Simulation summary

compound  space group  system  experimental value  theory  remark  result
α-CF4  #15  P = 1 GPa  -  HSE06+D3  -  calculated energy gap 12.11 eV
MgCuZn2Se4  #121  +2% axial strain in the [100] direction  -  mBEEF  doubtful: the average over energy may be far from the value at the Fermi level itself, and can even change the other way  DOS within ~0.2 eV of E_F 0.670 states/eV per atom
CoGaGe  #129  +2.4% biaxial strain parallel to (001)  -  MACE-MPA-0 (machine-learned potential)  -  volume per atom 14.8 Å^3/atom
Mg4Ta2Pd3Ir3  #123  -  -  r²SCAN  -  D_calc 12.10 g cm⁻³; mean nearest-neighbor separation 2.697 angstrom; a 4.252 angstrom; lattice constant c 10.28 angstrom; average of the 12 shortest interatomic distances from the Ir site 2.824 angstrom
α-FeSi2  -  -  FeSi2 (β, Cmce): band gap = 0.85 eV (direct)  MVS  -  calculated energy gap 0.00 eV
YAg  #63  -  YAg (B2 (CsCl type), Pm-3m): band gap = 0 eV (a metal, no gap)  rev-vdW-DF2  -  calculated energy gap 0.00 eV
TaVGe  #139  -  -  LDA  -  DOS within ~0.2 eV of E_F 0.574 states/eV per atom
B2Al5As4Bi3  #160  -  -  vdW-DF2  -  DOS within ~0.4 eV of E_F 0.104 states/eV per atom
Mn3Cu3Se8  #166  up-up-down magnetic order  -  TASK  -  max. atomic spin moment m_s 3.679 μB
LiAs3O8  #12  +3% biaxial strain parallel to (001)  -  HSE  -  calculated min. direct gap 2.714 eV
C6H4INO  #4  -  -  rVV10  doubtful  hole effective mass (harmonic mean over directions) 3.572 m_0
TaSn3S6Se2  #6  -  -  rev-vdW-DF2  -  D_calc 5.213 g cm⁻³; mean nearest-neighbor separation 2.552 angstrom; a 6.520 angstrom; cell parameter along the b axis 3.671 angstrom; lattice constant c 11.81 angstrom; angle β between the conventional lattice vectors a and c 90.28 °
SeO2  P42/mbc  -3.6% uniaxial strain along [100], other dimensions held  -  PBE0  -  calculated energy gap 5.67 eV
CsHgScF6  P312  -  -  LDA  -  calculated energy gap 3.26 eV
TaPt2Al2Ge  #139  -  -  WC  -  DOS within ~0.4 eV of E_F 0.411 states/eV per atom
SrCuSeF  #129  -0.75% biaxial strain parallel to (001)  -  GGA-PBEsol  -  CBM effective mass 0.24 m_0
ZnCuAl4O8  #216  P = 4 GPa  -  r²SCAN  -  DOS within ~0.4 eV of E_F 0.221 states/eV per atom; DOS spin polarization near E_F -98.02 %; max. atomic spin moment m_s 0.651 μB
Ba2HfBiO6  #2  -0.8% biaxial strain parallel to (010)  -  GGA-PBEsol  -  DOS within ~0.2 eV of E_F 0.247 states/eV per atom; energy relative to the unstrained structure 1.375 meV/atom; half-trace of the in-plane stress tensor (compression negative) -1.707 GPa
C6Cl4O2  P21/c  +1.5% biaxial strain in the (001) plane, other dimensions held  -  GAM  -  hole effective mass (harmonic mean over directions) 3.113 m_0
r-BS  R-3m  -  -  rev-vdW-DF2  -  volume per atom 13.7 Å^3/atom
Na3CrO4  I-42m  -  -  r²SCAN  -  total magnetic moment per atom 0.12 μB/atom
ScCr2Ge2  #139  -  -  PBEsol+DMFT  -  long-time d-shell moment in the paramagnet (maximum over sites) 2.798 μB; instantaneous d-shell moment (maximum over sites) 3.270 μB
CdSnMg2O4  #25  -  -  r²SCAN+rVV10  -  volume per atom 15.9 Å^3/atom
A15 V3Ge  #223  +1.5% strain along the [110] axis, no transverse cell relaxation  -  PET-OMAD-S (machine-learned potential)  -  energy relative to the unstrained structure 2.323 meV/atom; uniaxial stress σ (positive in tension) 3.780 GPa
GeClBr  #12  -  -  LDA  -  CBM effective mass 0.44 m_0
PrPtPdIn  #186  -  -  MACE-MPA-0 (machine-learned potential)  -  lowest optical phonon frequency at Γ (imaginary shown as negative) 48.43 cm-1
Sc5Mn4Cu  #123  -  -  GGA-PBEsol  -  DOS within ~0.2 eV of E_F 1.315 states/eV per atom; DOS spin polarization near E_F -65.23 %; max. atomic spin moment m_s 2.165 μB
LiNbIrAl  P-43m  -  -  SevenNet-0 (machine-learned potential)  -  volume per atom 14.8 Å^3/atom
CuSF  C2/m  -  -  HSE06+D3(BJ)  -  calculated energy gap 0.00 eV
In5GaAlN7  #160  -  -  PET-MAD-S 1.6 (machine-learned potential)  -  volume per atom 11.5 Å^3/atom
Sc8Se3  #166  -  -  rev-vdW-DF2  -  formation enthalpy -0.80 eV atom⁻¹
Hf4CoP  #124  -  -  GGA-PBEsol  -  volume per atom 17.5 Å^3/atom